Simulation summary

1. K4IBr2Cl (space group I4/mmm): PBE0 (remark: doubtful: it includes the strain energy of another functional's geometry) energy of mixing from K4Br3Cl and K4I3Cl in the Im-3m structure 10.84 meV/atom